With rev-vdW-DF2, we obtain for SiHSiH adsorbed on Ru(10-15) (remark: an adsorbate has partly split) a d_min(Si–Ru), adsorbate Si to surface Ru of 2.43 angstrom, a d_Si–H of the adsorbed species of 1.50 angstrom and an intramolecular Si–Si bond length of the adsorbed species of 2.90 angstrom.